DFT results

At the r2SCAN+rVV10 level, BaZnAs2 [I4/mmm] shows a R(450 nm) of 31 %, a R(550 nm) of 23 %, a R(633 nm) of 20 % and a R(650 nm) of 21 %.
According to r²SCAN, Ni10Ga6B [P-31m] has a R(450 nm) of 41 %, a R(550 nm) of 47 %, a R(633 nm) of 51 % and a R(650 nm) of 52 %.
According to r²SCAN, VCoAl [Cmcm] has a R(450 nm) of 50 %, a R(550 nm) of 53 %, a R(633 nm) of 57 % and a R(650 nm) of 58 %.
According to r²SCAN, Mg2AgIn2 [Amm2] has a R(450 nm) of 84 %, a R(550 nm) of 83 %, a R(633 nm) of 79 % and a R(650 nm) of 78 %.
At the r²SCAN level, SrFe3Ge2 [P63/mmc] shows a R(450 nm) of 41 %, a R(550 nm) of 45 %, a R(633 nm) of 55 % and a R(650 nm) of 56 %.
According to r²SCAN, Ca2Al [Pnma] has a R(450 nm) of 59 %, a R(550 nm) of 60 %, a R(633 nm) of 57 % and a R(650 nm) of 58 %.
At the r2SCAN+rVV10 level, AuGeTe2 [Pmm2] shows a R(450 nm) of 73 %, a R(550 nm) of 74 %, a R(633 nm) of 74 % and a R(650 nm) of 73 %.
According to r²SCAN, La3SnC [Pm-3m] has a R(450 nm) of 45 %, a R(550 nm) of 42 %, a R(633 nm) of 41 % and a R(650 nm) of 41 %.
At the r²SCAN level, Sc2RhAs2 [P63/mmc] shows a R(450 nm) of 50 %, a R(550 nm) of 44 %, a R(633 nm) of 43 % and a R(650 nm) of 43 %.
At the r²SCAN level, Ni8P [I4/mmm] shows a R(450 nm) of 63 %, a R(550 nm) of 67 %, a R(633 nm) of 68 % and a R(650 nm) of 69 %.
According to r²SCAN, LuCr2Si2 [I4/mmm] has a R(450 nm) of 40 %, a R(550 nm) of 49 %, a R(633 nm) of 56 % and a R(650 nm) of 55 %.
According to r²SCAN, BaLaNi2As2 [P-3m1] has a R(450 nm) of 31 %, a R(550 nm) of 34 %, a R(633 nm) of 40 % and a R(650 nm) of 41 %.
According to r2SCAN+rVV10, In3Bi [I4/mmm] has a R(450 nm) of 81 %, a R(550 nm) of 78 %, a R(633 nm) of 81 % and a R(650 nm) of 82 %.
At the r²SCAN level, SrMgAu2Al [I-4m2] shows a R(450 nm) of 60 %, a R(550 nm) of 71 %, a R(633 nm) of 78 % and a R(650 nm) of 79 %.
According to r²SCAN, Nb2Rh3Pd3 [Pmmm] has a R(450 nm) of 65 %, a R(550 nm) of 63 %, a R(633 nm) of 64 % and a R(650 nm) of 64 %.
At the r²SCAN level, Pd4Pt2Sn [C2/m] shows a R(450 nm) of 60 %, a R(550 nm) of 66 %, a R(633 nm) of 68 % and a R(650 nm) of 68 %.
According to r²SCAN, NdMgSi2 [I41/amd] has a R(450 nm) of 51 %, a R(550 nm) of 52 %, a R(633 nm) of 52 % and a R(650 nm) of 52 %.
According to r2SCAN+rVV10, Li4Ba3Bi4 [Immm] has a R(450 nm) of 44 %, a R(550 nm) of 39 %, a R(633 nm) of 35 % and a R(650 nm) of 34 %.
According to r²SCAN, PdAl2 [Pnma] has a R(450 nm) of 59 %, a R(550 nm) of 58 %, a R(633 nm) of 56 % and a R(650 nm) of 56 %.
According to r²SCAN, RbMnRuAs2 [I-4m2] has a R(450 nm) of 35 %, a R(550 nm) of 32 %, a R(633 nm) of 40 % and a R(650 nm) of 40 %.
At the r²SCAN level, Zr5Ga2Sn2 [Cmce] shows a R(450 nm) of 44 %, a R(550 nm) of 45 %, a R(633 nm) of 46 % and a R(650 nm) of 46 %.
According to r²SCAN, Ru2ZrAl [Fm-3m] has a R(450 nm) of 37 %, a R(550 nm) of 51 %, a R(633 nm) of 49 % and a R(650 nm) of 48 %.
At the r2SCAN+rVV10 level, La3TiBi5 [P63/mcm] shows a R(450 nm) of 53 %, a R(550 nm) of 49 %, a R(633 nm) of 51 % and a R(650 nm) of 52 %.
According to r²SCAN, Ti2Ta4W [P-1] has a R(450 nm) of 48 %, a R(550 nm) of 48 %, a R(633 nm) of 54 % and a R(650 nm) of 56 %.
At the r²SCAN level, MgZr2Rh4Zn [R-3m] shows a R(450 nm) of 47 %, a R(550 nm) of 41 %, a R(633 nm) of 47 % and a R(650 nm) of 52 %.
At the r²SCAN level, B20 PdGa shows a R(450 nm) of 51 %, a R(550 nm) of 62 %, a R(633 nm) of 56 % and a R(650 nm) of 54 %.
At the r²SCAN level, Y4Pd2Ga5 [P2/m] shows a R(450 nm) of 49 %, a R(550 nm) of 55 %, a R(633 nm) of 59 % and a R(650 nm) of 61 %.
At the r²SCAN level, Ni3PtSi4 [P21/m] shows a R(450 nm) of 46 %, a R(550 nm) of 49 %, a R(633 nm) of 48 % and a R(650 nm) of 48 %.
At the r²SCAN level, Zr10GaSb6 [P-31m] shows a R(450 nm) of 45 %, a R(550 nm) of 49 %, a R(633 nm) of 52 % and a R(650 nm) of 52 %.
According to r²SCAN, YScGa4 [F-43m] has a R(450 nm) of 61 %, a R(550 nm) of 59 %, a R(633 nm) of 57 % and a R(650 nm) of 58 %.
At the r²SCAN level, Hf2Ni9As [P4/mmm] shows a R(450 nm) of 53 %, a R(550 nm) of 58 %, a R(633 nm) of 61 % and a R(650 nm) of 62 %.
According to r²SCAN, Y3NiGa5 [P-62m] has a R(450 nm) of 54 %, a R(550 nm) of 50 %, a R(633 nm) of 57 % and a R(650 nm) of 56 %.